{"compound": "Al2AsSb", "space_group": "R3m, rhombohedral", "system": "neutral aluminum vacancy (VAl) (next to 3 As and 1 Sb), 28 atoms/cell", "method": "r²SCAN", "mean outward shift of the defect site's first shell of neighbours [Å]": -0.107, "largest shift of a host atom [Å]": 0.382}
{"compound": "InGa4P3As2", "space_group": "Cm, monoclinic", "system": "neutral gallium vacancy (VGa) (site 3 of 4), 30 atoms/cell", "method": "PBE", "mean outward shift of the defect site's first shell of neighbours [Å]": -0.254, "largest shift of a host atom [Å]": 0.283}
{"compound": "ZrGa3", "space_group": "C2/m, monoclinic", "system": "neutral zirconium vacancy (VZr), 32 atoms/cell", "method": "PBE", "mean outward shift of the defect site's first shell of neighbours [Å]": -0.087, "largest shift of a host atom [Å]": 0.172}
{"compound": "SrPd2AsP", "space_group": "I4mm", "system": "neutral As-on-P antisite, 25-atom cell", "method": "r²SCAN", "mean outward shift of the defect site's first shell of neighbours [Å]": 0.167, "largest shift of a host atom [Å]": 0.199}
{"compound": "YSc6InN8", "space_group": "Cmmm", "system": "neutral N vacancy (next to 1 In and 5 Sc), 32-atom cell", "method": "PBE", "mean outward shift of the defect site's first shell of neighbours [Å]": 0.050, "largest shift of a host atom [Å]": 0.299}
{"compound": "Si8C7Ge", "space_group": "Pm, monoclinic", "system": "neutral carbon vacancy (VC) (site 1 of 7), 32 atoms/cell", "method": "PBE", "mean outward shift of the defect site's first shell of neighbours [Å]": -0.083, "largest shift of a host atom [Å]": 0.244}
{"compound": "In2GaSb3", "space_group": "P3m1, trigonal", "system": "neutral indium vacancy (VIn) (site 1 of 2), 24 atoms/cell", "method": "PBEsol", "mean outward shift of the defect site's first shell of neighbours [Å]": -0.449, "largest shift of a host atom [Å]": 0.473}
{"compound": "NaCaHSiO4", "space_group": "P21, monoclinic", "system": "neutral sodium vacancy (VNa), 32 atoms/cell", "method": "PBEsol", "mean outward shift of the defect site's first shell of neighbours [Å]": 0.003, "largest shift of a host atom [Å]": 0.325}